Calculated properties

Compound	Space group	Case	Theory	Remark	b(⁹¹Zr) (axial hf coupling, A∥ = a + 2b) [MHz]
monoclinic ZrO2	P21/c	Zn on Zr's site, charge -1, spin 1/2, about C1 symmetry, nucleus: Zr with 7 O at 2.06 to 2.28 Å, 2.13 Å from the atom with the most spin	PBEsol on HSE06 geometries	this charge is never the stable one; the isotropic part lacks core polarization	0.35